Calculated properties

[DFT (r2SCAN)] amorphous In2O3, O atom (bonded to 4 In at 2.10 to 2.41 Å), defect-free, quenched sample 6 (remark: such values missed their lab check; a learned potential made the glass): electric quadrupole coupling constant C_Q of the O-17 nucleus = 2.38 MHz, η_Q = 0.38